With r²SCAN+rVV10, we obtain for a Ga dangling bond (two Sb and one O neighbours) near the interface of Al2O3 on Ga-terminated GaSb(001) (0.2 Å into the GaSb from interface 1, the upper cation-terminated (001) face of GaSb against Al2O3, total charge 0, reaction: Ga• + HF → Ga-F + H) (remark: one path at one site in one model; the released atom ends up bonded, not free; an end point may not be fully relaxed; the path dips below its end; the products have a lower arrangement; not checked against measurements) an energy of the final state relative to the neutral dangling bond alone and HF in the gas of -0.55 eV.